Calculated properties

Calculations on a neutral silicon self-interstitial in trigonal GeSi$_7$ [P3m1] (32-atom simulation cell) with DFT (PBEsol) yield a largest shift of a host atom of 0.167 Å.